Sr₃Nb₂O₈ in R3̄m, #166; r2SCAN meta-GGA; formation energy -3.14 eV/atom
Pd₆Si in Cmcm, #63; r2SCAN meta-GGA; formation energy -0.31 eV/atom